{"formula": "α-cristobalite SiO2(101) with 4.9 Si-H per nm²", "case": "etch step (*O)3SiH + H2O(g) → (*O)3Si(OH) + H2(g) (H2O replacing H), 1.63 nm² slab model", "xc": "HSE06-D3(BJ)//r2SCAN+rVV10 with a ωB97M-V cluster correction", "remark": "r2SCAN+rVV10 missed its lab check on barriers", "reaction barrier measured from the adsorbed initial state [eV]": 1.69, "saddle-point energy relative to the separated-reactant asymptote [eV]": 1.50, "transition-state energy relative to the adsorbed products [eV]": 2.58, "effective barrier (largest energy rise from an earlier to a later state along the pathway, including desorption) [eV]": 1.69}
{"formula": "otherwise H-covered Si(001)-2×1", "case": "reaction PH2C(CH3)3(g) → PHC(CH3)3* + H* (dissociative adsorption) at the two atoms of one dimer (bare Si and bare Si), 2.36 nm² cell", "xc": "HSE06-D3(BJ)//r2SCAN+rVV10", "remark": "r2SCAN+rVV10 missed its lab check on barriers", "activation energy with respect to the adsorbed reactant [eV]": 0.67, "ΔETS with reactants at infinite separation as reference [eV]": -1.16, "backward reaction barrier [eV]": 1.57}
{"formula": "clean 2×2-reconstructed AlN(0001) with aluminum adatoms", "case": "reaction H2(g) → H* + H* (dissociative adsorption; H goes to the Al rest atom and H to the Al adatom) at an adatom and the nearest rest atom (bare Al and bare Al), lateral cell size 1.00 nm²", "xc": "rev-vdW-DF2//r2SCAN+rVV10", "remark": "r2SCAN+rVV10 missed its lab check on barriers", "ΔE‡ relative to the adsorbed reactants [eV]": 0.07, "saddle-point energy relative to the reactant asymptote [eV]": -0.16, "ΔE‡_rev [eV]": 1.23}
{"formula": "bare TiN(100)", "case": "reaction HCOOH → O2CH* + H* (by O-H scission, with the H going to the surface's N), 1.16 nm² cell", "xc": "r2SCAN+rVV10", "remark": "this method missed its lab check on barriers", "energy barrier with respect to the adsorbed state [eV]": 0.00, "ΔE‡ relative to the separated reactants [eV]": -1.17}
{"formula": "a-Al2O3 (7.2 OH/nm²)", "case": "reaction BCl3 → BCl2* + Cl*, slab cell with a surface area of 1.11 nm²", "xc": "HSE06-D3(BJ)//r2SCAN+rVV10", "remark": "r2SCAN+rVV10 missed its lab check on barriers; includes a surface proton's move; one patch of a glass that a learned potential made; other bonds change too; the slab has a lower form", "energy barrier with respect to the adsorbed state [eV]": 0.46}
{"formula": "amorphous Si3N4 with 4.3 NH2 and 4.3 NH per nm²", "case": "reaction MoOF4 → MoOF3* + F*, 1.16 nm² cell", "xc": "HSE06-D3(BJ)//r2SCAN+rVV10", "remark": "r2SCAN+rVV10 missed its lab check on barriers; an electron probably moves on adsorption; its edge-sharing tetrahedra may be unusually reactive; one patch of a glass that a learned potential made; the slab has a lower form", "energy barrier with respect to the adsorbed state [eV]": 1.20}
{"formula": "HfO2(-111) (monoclinic, fluorinated surface, 18.3 F/nm²)", "case": "ligand transfer F* + AlCl(CH3)2 → CH3* + AlFCl(CH3), which hands CH3 to a top Hf atom (originally bonded to 5 F and 3 O), A = 1.31 nm² per surface cell", "xc": "r2SCAN+rVV10", "remark": "this method missed its lab check on barriers; a higher saddle may lie on the way; other bonds change too; the barrier may be largely the molecule's release from another site; the starting site has a lower form; the surface is metastable, as it has a lower form", "reaction barrier with respect to the adsorbed reactant [eV]": 1.07, "saddle-point energy relative to the separated reactants [eV]": -0.40, "ETS − E_products(ads) [eV]": 0.72, "overall activation energy with desorption included, taken as the largest climb from any state to a later one [eV]": 1.87}
{"formula": "Al(111) with 0.9 H/nm² on the terrace", "case": "etch step *AlH2 + *H → AlH3(g) (the Al is an adatom, and takes H from the terrace), A = 1.10 nm² per surface cell", "xc": "RPBE//r2SCAN+rVV10", "remark": "not checked against measurements; a higher saddle may lie on the way; the saddle may be that of another motion", "activation barrier [eV]": -0.02, "ETS − E_products(ads) [eV]": 0.53, "overall activation energy with desorption included, taken as the largest climb from any state to a later one [eV]": 0.93}
{"formula": "clean InP (110)", "case": "reaction Zn(CH3)2(g) → ZnCH3* + CH3* (dissociative adsorption; ZnCH3 goes to the P atom and CH3 to the In atom) at two top atoms that surface each other across a trough (bare In and bare P), lateral cell area of 1.47 nm²", "xc": "rev-vdW-DF2//r2SCAN+rVV10", "remark": "r2SCAN+rVV10 missed its lab check on barriers", "activation energy with respect to the adsorbed reactant [eV]": 0.13, "ΔETS with reactants at infinite separation as reference [eV]": -0.50, "backward reaction barrier [eV]": 0.16, "overall kinetic barrier (largest cumulative energy climb between any state and a later one) [eV]": 0.13}